At the r2SCAN level, Sm₂MgSiO₆ (P2₁/c) shows a ρ_calc of 7.03 g cm⁻³ and a ΔE vs. competing phases of 48 meV atom⁻¹.
At the r2SCAN level, cubic boron arsenide shows a ρ_calc of 5.20 g cm⁻³, a ΔE vs. competing phases of 19 meV atom⁻¹ and a cohesive energy of 4.63 eV atom⁻¹. As measured, it has a density of 5.22 g/cm³ (zincblende, 300 K).
At the r²SCAN+rVV10 level, In3GaN4 (Pmn21) shows a ρ_calc of 6.82 g cm⁻³, a ΔE vs. competing phases of 14 meV atom⁻¹ and a cohesive energy of 4.05 eV atom⁻¹.
At the r²SCAN+rVV10 level, Ag₃GeTe₄ (I4̄2m) shows a ρ_calc of 6.17 g cm⁻³, a ΔE vs. competing phases of 26 meV atom⁻¹, a cohesive energy of 2.99 eV atom⁻¹ and a DOS at EF of 0.59 per eV per atom.
At the r2SCAN level, BaLaPt2Si6 (Amm2) shows a ρ_calc of 7.30 g cm⁻³, a ΔE vs. competing phases of 6 meV atom⁻¹, a cohesive energy of 5.30 eV atom⁻¹ and a DOS at EF of 0.29 per eV per atom.
According to r2SCAN, Zr₂CO (C2/c) has a ρ_calc of 6.92 g cm⁻³, a ΔE vs. competing phases of 45 meV atom⁻¹, a cohesive energy of 7.40 eV atom⁻¹ and a DOS at EF of 0.30 per eV per atom.
According to r²SCAN+rVV10, Li₃As₄O₁₂ (C2/m) has a ρ_calc of 4.63 g cm⁻³, a ΔE vs. competing phases of 185 meV atom⁻¹ and a cohesive energy of 4.15 eV atom⁻¹.
According to r²SCAN+rVV10, Rb₄P₂S₆ (P2₁/c) has a ρ_calc of 2.78 g cm⁻³, a ΔE vs. competing phases of -27 meV atom⁻¹ and a cohesive energy of 3.53 eV atom⁻¹.
According to r2SCAN, TiCuAg₂ (P4/nmm) has a ρ_calc of 8.61 g cm⁻³, a ΔE vs. competing phases of 33 meV atom⁻¹, a cohesive energy of 3.62 eV atom⁻¹ and a DOS at EF of 0.42 per eV per atom.
At the HSE06 level, MgNiIr5CdB2 (P2/m) shows a ρ_calc of 14.98 g cm⁻³ and a ΔE vs. competing phases of 40 meV atom⁻¹.
At the r²SCAN+rVV10 level, FeTiTe (F4̄3m) shows a ρ_calc of 7.77 g cm⁻³, a ΔE vs. competing phases of 129 meV atom⁻¹ and a cohesive energy of 4.55 eV atom⁻¹.
At the r²SCAN+rVV10 level, Sr₂HfSe₄ (Pbam) shows a ρ_calc of 5.70 g cm⁻³, a ΔE vs. competing phases of 39 meV atom⁻¹ and a cohesive energy of 5.04 eV atom⁻¹.